First-principles data

| crystal | case | theory | Wiberg index of the scissile Mo–O bond to the leaving group | q_IAO(central Mo) [e] | partial charge on the leaving oxygen from intrinsic atomic orbital analysis [e] | Wiberg index for the partially formed Mo-O bond |
|---|---|---|---|---|---|---|
| first transition state of Mo-O bond breaking in the aqueous etching of MoO3 by H3PO4 (modeled with the MoO2(OH)-OMoO2OH cluster) | 3 further explicit waters, etchant at 1 mol/L, a path on which the metal first binds the new group; at this point: Mo-O forms | ωB97M-V/SMD//B3LYP-D4 | 0.79 | 1.93 | -0.82 | 0.04 |